DFT results

Formula  Symmetry  System  Theory  Remark  Result
V4Fe3CoPt2Ni6  C2  -  MACE-MPA-0 (machine-learned potential)  -  formation energy from the elements -0.19 eV atom⁻¹
InAuTe$_2$  -  neutral Vac$_\text{Au}$ defect in a sheet, 32 atoms per supercell  HSE12  -  ionisation energy 5.96 eV
Mo$_3$TiSi$_2$C$_6$  P3m1  vanadium incorporated on the Ti sublattice, substitution level 1/4  v2-sregTM  -  electronic density of states near the Fermi level (within about 0.4 eV) 0.449 states/eV per atom
YCuF6  R-3  neutral O interstitial, 32-atom cell, from the pure elements  DFT-LDA  doubtful: it includes the strain energy of another functional's geometry  defect formation energy 1.63 eV
MnCa$_2$SbO$_6$  C2/m  -  HSE  not the ground state  a-axis lattice constant 9.679 angstrom; lattice parameter b 5.388 angstrom; unit cell dimension c 5.367 angstrom
RhFeBaAs$_2$  I-4m2  (100) face, 6.0 Å thick film  GGA-PBEsol  -  surface formation energy 1.24 J/m²
RhTeCl  C2/m  2D sheet, layer number N = 1  r2SCAN+D3(BJ)  -  direction-averaged hole mass m$_h$ (harmonic mean) 4.915 m0
AlAgZr$_2$  I4/mmm  (100) face, 6.4 Å thick film  r²SCAN  -  electronic density of states near the Fermi level (within about 0.2 eV) 0.890 states/eV per atom
CoRuVSi$_3$  R3m  Pd$_\text{Ru}$ defect, substitution level 1/4  HSE12s  -  electronic density of states near the Fermi level (within about 0.4 eV) 0.383 states/eV per atom
Ga$_5$Pd  I4/mcm  Au$_\text{Pd}$ defect, substitution level 1/4  PET-OMat-S (machine-learned potential)  -  substitution energy E$_{sub}$ 1.22 eV
CdAg$_2$I$_4$  I-42m  neutral Vac$_\text{I}$ defect, 35-atom cell, chemical potentials of the pure elements  r²SCAN  -  defect formation energy 3.05 eV
Hf2Zr2S5Te3  -  Cl substituting for S (site 3 of 5) in a sheet, 1 in 15  GGA-PBEsol  -  electronic density of states near the Fermi level (within about 0.4 eV) 0.262 states/eV per atom
Mg$_2$Ca$_6$O  Fm-3m  Cl$_\text{O}$ defect, substitution level 1/4  GGA-PBEsol  -  electronic density of states near the Fermi level (within about 0.4 eV) 0.853 states/eV per atom
SnPdScLi  F-43m  (110) face, 4.6 Å thick film  DFT-LDA  -  ionisation energy 2.73 eV
AlIn$_5$N$_2$As$_4$  P3m1  -  BLYP  -  electronic density of states near the Fermi level (within about 0.4 eV) 0.094 states/eV per atom
natisite-type TiNa$_2$GeO$_5$  -  neutral Vac$_\text{Ti}$ defect, 36 atoms per supercell  r²SCAN  -  net spin magnetic moment per cell 4 μB